First-principles data

HSE06 (partly with r2SCAN force constants) + T-matrix and Boltzmann transport predicts that a Ti interstitial (Ti_i) in 3C-silicon carbide (F-43m, no. 216) (charge +4, no free-carrier scattering) (remark: the same calculation in r2SCAN missed its lab check on dopants that give free carriers; the defect's scattering is probably a little low; may not be converged in the phonon mesh; from a small supercell, whose images affect the defect strongly) has a lattice thermal conductivity κ_L (300 K, 1e17 defects/cm³) of 539 W m⁻¹ K⁻¹, a k_L (300 K, defect conc. 1e18 cm⁻³) of 524 W m⁻¹ K⁻¹, a lattice thermal conductivity at 300 K for a defect concentration of 1 × 10¹⁹ cm⁻³ of 430 W m⁻¹ K⁻¹, a phononic thermal conductivity at 300 K with 1 × 10²⁰ defects per cubic centimeter of 234 W m⁻¹ K⁻¹ and a lattice thermal conductivity κ_L (300 K, 1e21 defects/cm³) of 96.6 W m⁻¹ K⁻¹.
r2SCAN+rVV10 gives a free-standing (110) film of 8 cation layers cut from cubic (fluorite, Fm-3m) CeO2 (with 2 H2O taken up on each face per 42 Å² cell) (remark: not checked against measurements) a mean nearest-neighbor cation–anion distance in cation layer 1 from the surface (two-face average) of 2.302 Å, a mean nearest-neighbor cation–anion distance in cation layer 2 from the surface (two-face average) of 2.348 Å, a mean nearest-neighbor cation–anion distance in cation layer 3 from the surface (two-face average) of 2.350 Å and a mean nearest-neighbor cation–anion distance in cation layer 4 from the surface (two-face average) of 2.350 Å.